We ran r²SCAN+U and HSE06 on Na2Mn3Cl8 (R-3m) and found that its electronic dielectric constant is 2.76, its ionic contribution to the dielectric constant is 3.51, its optical index n is 1.66, its Δn is 0.077, its reflectance in the transparent region below the gap is 0.062 and its electronic polarizability is 27.8 Å³ per formula unit.
We ran r²SCAN and r²SCAN+rVV10 on Sn2GeF8 (C2/m) (remark: has imaginary modes) and found that its electronic dielectric constant is 2.74, its optical index n is 1.65, its Δn is 0.047, its reflectance in the transparent region below the gap is 0.061, its electronic polarizability is 15.0 Å³ per formula unit and its maximum polar-mode LO frequency ω_LO is 647 cm^-1.